DFT results

Calculations on KH2OBr2Cl [Pc] with PBEsol yield a formation energy per atom of -1.05 eV/atom.
With PET-MAD-S 1.6 (machine-learned potential), we obtain for an atomically thin sheet of SnGeTeSe (remark: doubtful: it relaxed to a cell whose proportions differ from the given one's by over 8%) a formation energy per atom of -0.14 eV/atom.
With LAK, we obtain for Ge3Si7C2 [Cm] (remark: doubtful: it includes the strain energy of another functional's geometry) a formation energy per atom of 0.27 eV/atom.
Calculations on HfZrTiGeO8 [I-4] with r2SCAN (remark: doubtful: it includes the strain energy of another functional's geometry) yield a formation energy per atom of -3.23 eV/atom.
Calculations on CuAu-type PtNi with SevenNet-0 (machine-learned potential) yield a formation energy per atom of -0.11 eV/atom. In experiments on Pt0.5Ni0.5 (alloy, Fm-3m), the formation enthalpy is -9.264 kJ/mol (298 K, solid solution, from solid Pt and Ni).
Calculations on SmCd [Pm-3m] with PBE yield a formation energy per atom of -0.36 eV/atom.
Calculations on MoSeTe [Cm] with LDA (remark: doubtful: it includes the strain energy of another functional's geometry) yield a formation energy per atom of -0.49 eV/atom.
With RPBE, we obtain for Hf2Ti4SiGeO16 [I222] (remark: doubtful: it includes the strain energy of another functional's geometry) a formation energy per atom of -2.72 eV/atom.